First-principles data

compound  symmetry  system  functional  remark  result  lab value
Zr$_{6}$N$_{6}$Te$_{2}$S  P$\bar{3}$1m, no. 162  -  r2SCAN  -  heat of formation -1.7 eV per atom  -
AgAlO2  Pna21  Zn substituting for Al, 1 in 8  HSE06  -  substitution energy E$_{sub}$ 6.5 eV  -
PbGe$_{3}$Se$_{6}$  Pm, no. 6  -  rev-vdW-DF2  -  average volume per atom 24 A^3/atom  -
RhTeS2  R-3m  (11-20) surface, 8.8 Å film  GAM  -  calculated energy gap 0.0 eV  -
YGe (100) surface  Pnma, no. 62  11.8-Å-thick slab  HSEsol  -  WF 2.3 eV  -
Sc2HfGa  P4/mmm  (110) surface, 9.0 Å film  MS-PBEl  -  near-Fermi-level density of states (DOS, window half-width ≈ 0.2 eV) 1.127 states/eV per atom  -
Bi$_{3}$Sb$_{9}$Se$_{10}$Cl$_{2}$Te$_{6}$  P1, no. 1  well-separated dopants  HSE06+D3(BJ)  doubtful: it includes the strain energy of another functional's geometry  energy of the pair relative to the two isolated defects -0.343 eV  -
cubic Pt$_{3}$Al  -  Ga on the Pt site (GaPt), 1 in every 24 substituted  SevenNet-0 (machine-learned potential)  -  substitution energy E$_{sub}$ -0.7 eV  -
Ni$_{3}$Te$_{2}$Se$_{4}$ (010) surface  C2/m, no. 12  7.3-Å-thick slab  SOGGA  -  near-Fermi-level density of states (DOS, window half-width ≈ 0.2 eV) 0.569 states/eV per atom  -
Cd$_{3}$Hg$_{3}$SeTe$_{5}$  Cm, no. 8  -  r2SCAN  -  lattice parameter along the a axis 23.84 angstrom; lattice constant b 4.613 angstrom; lattice parameter c 7.950 angstrom; conventional-cell β 109.3 deg  -
Co4Pt3Pd  P4/mmm  -  PBEsol+DMFT  -  largest persistent d-electron local moment in the paramagnet 1.562 μ_B; largest instantaneous d-electron local moment 1.881 μ_B  -
Cu$_{2}$O (311) surface  Pn$\bar{3}$m, no. 224  7.6-Å-thick slab  HISS  -  ionization potential 6.0 eV  Cu2O (Pn-3m): ionisation energy 5.15 eV (photoemission threshold)
MgGa$_{2}$ (0001) surface  P6$_{3}$/mmc, no. 194  6.8-Å-thick slab  HISS  doubtful: the cells may differ in a second way, such as a distortion that only some of them made, so their differences needn't come from the stated change  WF 3.8 eV  -
CoPtNiSi3  R3m  (11-20) surface, 3.7 Å film  r2SCAN  doubtful: the cells may differ in a second way, such as a distortion that only some of them made, so their differences needn't come from the stated change  near-Fermi-level density of states (DOS, window half-width ≈ 0.2 eV) 0.654 states/eV per atom  -
Sc$_{4}$RhCo$_{2}$Zn  R$\bar{3}$m, no. 166  Ir on the Rh site (IrRh), 1 in every 4 substituted  r2SCAN  -  lattice parameter along the a axis 4.540 angstrom; lattice parameter c 22.38 angstrom; ⟨d⟩ from the doped site to its 8 NNs 2.755 angstrom; relative change in mean atomic volume 0.072 %  -
Ta2W  -  (110) film, about 9 Å thick ({611} on the underlying cubic axes), with Nb for the outermost W  PBEsol  -  near-Fermi-level density of states (DOS, window half-width ≈ 0.2 eV) 1.006 states/eV per atom  -